* Pd3Cu2Zn (P-3m1): DFT (r2SCAN) ε′(633 nm) -10, imaginary permittivity ε″ at 633 nm 22
* HfPt9Sn2 (P4/mmm): DFT (r2SCAN) Sn 5p PDOS per atom integrated over occupied states 2.5, Sn 5p-band center vs. EF (occupied states) -5.44 eV
* Ni2Te3Se (C2/m): r2SCAN+rVV10 elastic tensor component C44 47.1 GPa, elastic tensor component C55 30.6 GPa, elastic tensor component C66 16.0 GPa, elastic tensor component C15 18.9 GPa, elastic tensor component C25 3.0 GPa, elastic tensor component C35 28.0 GPa
* V2O3F3 (P1): r2SCAN+U elastic tensor component C24 -20.8 GPa, elastic tensor component C25 2.4 GPa, elastic tensor component C26 -0.2 GPa, elastic tensor component C34 -2.7 GPa, elastic tensor component C35 -8.2 GPa, elastic tensor component C36 -10.5 GPa
* MoHC2O3Cl6 (P-1): r2SCAN+U+rVV10 hull distance 143 meV per atom, ρ 2.51 g/cc
* Hf4ZnGeC2 (P-6m2): DFT (r2SCAN) volume 16.1 Å³/atom
* LiAuGa2Te4 (I-4): r2SCAN+rVV10 hull distance 24 meV per atom, energy of cohesion 3.16 eV/atom, ρ 6.04 g/cc, formation energy per atom including spin-orbit coupling -0.456 eV/atom
* ScTa2Mn9 (R-3m): DFT (r2SCAN) total DOS at the Fermi energy calculated with SOC 0.64 per eV per atom, cohesive energy including spin-orbit coupling 4.02 eV/atom
* CoNi2Pt (P4/mmm): DFT (r2SCAN) magnetic moment per atom 1.01 μ_B/atom
* Cs2NbI5Br (I4mm): hybrid DFT (HSE06) calculated minimum direct band gap 1.33 eV
* α-Ca2SiO3(OH)2: DFT (r2SCAN) electron effective mass mn* (density of states) 0.48 m0, effective DOS Nc (T = 300 K) 8.5e+18 per cm³, energy distance from the lowest conduction band to the next 1.14 eV, effective mass of holes 6.9 m0, hole density-of-states effective mass 7.9 m0, VB effective density of states at 300 K 5.6e+20 per cm³
* Ca8Ru3N8 (C2/m): DFT (r2SCAN) asymptotic Curie temperature -86 K